formula & symmetry & case & theory & remark & result & experimental value \\
\hline
PtSe2 & - & Al substituting for Pt in a sheet, 1 in 12 & HSE06 hybrid DFT & - & calculated widest band gap in the vicinity of the Fermi level 1.806 eV; calculated energy separation between the highest filled and lowest empty states 0.000 eV & - \\
AgC4N3 & Ima2 & Pt substituting for Ag, 1 in 6 & DD-r2SCANH & doubtful & calculated widest band gap in the vicinity of the Fermi level 3.623 eV & - \\
Ag$_3$MnP$_2$O$_8$ & #2 & neutral oxygen vacancy (V$_{\mathrm{O}}$) (site 1 of 4), calculated in a cell of 42 atoms & PBE0 & - & calculated widest band gap in the vicinity of the Fermi level 2.714 eV; calculated energy separation between the highest filled and lowest empty states 2.714 eV; M$_{tot}$ per cell 12 Bohr magnetons; maximum site-projected spin moment 4.258 Bohr magnetons & - \\
KAcSeTe & #160 & neutral tellurium vacancy (V$_{\mathrm{Te}}$), calculated in a cell of 28 atoms & GGA-PBEsol & doubtful: the moment doesn't fit the electron count, so bands are partly filled on this k-mesh & calculated widest band gap in the vicinity of the Fermi level 1.351 eV; calculated energy separation between the highest filled and lowest empty states 0.000 eV & - \\
NaSr$_4$B$_3$N$_6$ & #229 & neutral boron self-interstitial (B$_{\mathrm{i}}$), calculated in a cell of 28 atoms & DD-PBE0 & doubtful & calculated widest band gap in the vicinity of the Fermi level 2.229 eV & - \\
ordered Mg$_{0.125}$Cd$_{0.5}$Zn$_{0.375}$O & #156 & neutral zinc vacancy (V$_{\mathrm{Zn}}$) (site 1 of 3), calculated in a cell of 48 atoms & HISS & doubtful: the cell's symmetry or starting geometry may have kept it from a lower structure & calculated widest band gap in the vicinity of the Fermi level 1.391 eV; calculated energy separation between the highest filled and lowest empty states 0.000 eV & - \\
SnPt$_2$SSe$_5$ & #156 & - & r2SCAN+D3(BJ) & - & calculated widest band gap in the vicinity of the Fermi level 0.301 eV; calculated energy separation between the highest filled and lowest empty states 0.301 eV & - \\
Ca2GeO4 & Fddd & Sb substituting for Ge, 1 in 6 & GW (G0W0 from HSE06) & - & calculated widest band gap in the vicinity of the Fermi level 3.200 eV; calculated energy separation between the highest filled and lowest empty states 2.196 eV & - \\
BaAg$_2$SiS$_3$Se & #8 & bromine-on-selenium substitution (Br$_{\mathrm{Se}}$), 1-in-4 replacement & HSE06 hybrid DFT & - & calculated widest band gap in the vicinity of the Fermi level 1.440 eV; calculated energy separation between the highest filled and lowest empty states 0.000 eV & - \\
vysotskite (PdS) & P42/m & Cr substituting for Pd (site 2 of 3), 1 in 16 & HSE06 hybrid DFT & - & calculated widest band gap in the vicinity of the Fermi level 0.965 eV; calculated energy separation between the highest filled and lowest empty states 0.965 eV; M$_{tot}$ per cell 4 Bohr magnetons; maximum site-projected spin moment 3.559 Bohr magnetons & undoped PdS (P42/m): band gap 1.6 eV \\
Ga5Al2As2Sb5 & P1 & - & GW (G0W0 from r2SCAN) & - & calculated widest band gap in the vicinity of the Fermi level 0.985 eV; calculated energy separation between the highest filled and lowest empty states 0.985 eV & - \\
BiSb3S6 & P21/m & As substituting for Sb (site 1 of 3), 8.33% As & GGA-PBEsol & - & calculated widest band gap in the vicinity of the Fermi level 0.565 eV; calculated energy separation between the highest filled and lowest empty states 0.565 eV & - \\
Ag2CO3 & P21/m & - & SOGGA11 & - & calculated widest band gap in the vicinity of the Fermi level 0.853 eV; calculated energy separation between the highest filled and lowest empty states 0.853 eV & band gap 2.5 eV (monoclinic) \\
stannite Cu2CdSiTe4 & I-42m & Ti substituting for Cu, 1 in 8 & HSE06 hybrid DFT & doubtful: the moment doesn't fit the electron count, so bands are partly filled on this k-mesh & calculated widest band gap in the vicinity of the Fermi level 1.159 eV; calculated energy separation between the highest filled and lowest empty states 0.000 eV; M$_{tot}$ per cell 1.999 Bohr magnetons; maximum site-projected spin moment 1.525 Bohr magnetons & - \\
SiBiTe$_3$ & - & freestanding sheet & HSE06+SOC & - & calculated widest band gap in the vicinity of the Fermi level 1.307 eV; calculated energy separation between the highest filled and lowest empty states 1.307 eV & - \\
CuGeO$_3$ & - & freestanding sheet & r2SCAN meta-GGA & - & calculated widest band gap in the vicinity of the Fermi level 1.245 eV; calculated energy separation between the highest filled and lowest empty states 1.245 eV & - \\
CsTiTe2 & C2/c & neutral Te-on-Ti antisite, 32-atom cell & HSE06 hybrid DFT & - & calculated widest band gap in the vicinity of the Fermi level 1.515 eV; calculated energy separation between the highest filled and lowest empty states 1.515 eV; M$_{tot}$ per cell 4 Bohr magnetons; maximum site-projected spin moment 0.941 Bohr magnetons & - \\
monoclinic InVO$_4$ & #12 & carbon-on-oxygen substitution (C$_{\mathrm{O}}$) (site 4 of 5), 1-in-16 replacement & HISS & - & calculated widest band gap in the vicinity of the Fermi level 3.490 eV; calculated energy separation between the highest filled and lowest empty states 3.490 eV; M$_{tot}$ per cell 2 Bohr magnetons & - \\
GeSiO4 & I41md & neutral O vacancy (next to 2 Ge and 1 Si), 48-atom cell & GGA-PBEsol & - & calculated widest band gap in the vicinity of the Fermi level 2.932 eV; calculated energy separation between the highest filled and lowest empty states 2.932 eV & - \\
Ga$_8$PGeAs$_5$Sb & #1 & dopants close together & r2SCAN+SOC & - & calculated widest band gap in the vicinity of the Fermi level 0.498 eV; calculated energy separation between the highest filled and lowest empty states 0.000 eV & - \\
ordered GeS$_{0.5}$Se$_{0.25}$Te$_{0.25}$ & #160 & neutral germanium-on-sulfur antisite defect (Ge$_{\mathrm{S}}$) (site 1 of 2), calculated in a cell of 32 atoms & r2SCAN+SOC & - & calculated widest band gap in the vicinity of the Fermi level 0.205 eV; calculated energy separation between the highest filled and lowest empty states 0.000 eV & - \\
Rb$_3$CrO$_8$ & #121 & molybdenum-on-chromium substitution (Mo$_{\mathrm{Cr}}$), 1-in-4 replacement & HSE06 hybrid DFT & - & calculated widest band gap in the vicinity of the Fermi level 3.109 eV; calculated energy separation between the highest filled and lowest empty states 3.109 eV; M$_{tot}$ per cell 4 Bohr magnetons; maximum site-projected spin moment 1.240 Bohr magnetons & - \\
HfO2 & P42/nmc & V substituting for Hf, 1 in 16 & HSE06 hybrid DFT & - & calculated widest band gap in the vicinity of the Fermi level 2.981 eV; calculated energy separation between the highest filled and lowest empty states 2.981 eV; M$_{tot}$ per cell 1 Bohr magnetons; maximum site-projected spin moment 0.818 Bohr magnetons & undoped HfO2 (phase not stated): band gap 5.8 eV \\
Cd2HgS2Te & I-4m2 & Zn substituting for Cd, 1 in 10 & GW (G0W0 from HSE06) & - & calculated widest band gap in the vicinity of the Fermi level 0.993 eV; calculated energy separation between the highest filled and lowest empty states 0.993 eV & - \\